At the HSE06 level, PbGeSi3 in R3m shows an energy of formation of 0.26 eV per atom.

At the v2-sregTM level, ZnCP2 in C2/m shows a density of states within about 0.4 eV of the Fermi level of 0.364 states/eV per atom.

At the PET-OMat-S (machine-learned potential) level, Ag6S2Se in I4/mmm shows an energy of formation of -0.01 eV per atom.

At the LDA level, Rb2LiBi in Cmcm (-2% biaxial strain in the (001) plane) shows a volume of 36.7 Å³ per atom.

According to PBEsol+DMFT, TiAuZnSn in Pmmm has a largest lasting moment of a d shell in the paramagnet of 0.231 μB, a largest instantaneous moment of a d shell of 1.725 μB and a mass enhancement of the quasiparticles of 1.232.

According to r2SCAN0, SrMg5As4 in P-3m1 (on the lattice of SrMg5P4) has a theoretical smallest direct gap of 3.369 eV.

At the PET-OMat-S (machine-learned potential) level, WSiGe in P3_212 shows a lowest optical phonon at the zone centre (negative if imaginary) of 117.1 cm⁻¹.

According to GGA-PBEsol, intermetallic CaTiZnGa in F-43m (on the lattice of CaScZnGa) has a density of states within about 0.2 eV of the Fermi level of 0.952 states/eV per atom, a mean Fermi velocity of 2.252 10⁵ m/s, a spin polarisation near the Fermi level of 44.50 %, a largest spin moment on one atom of 0.872 μB, a Drude plasma energy (mean over directions) of 2.958 eV and a resistivity times mean free path, ρλ (mean over directions) of 23.54 10⁻¹⁶ Ω m².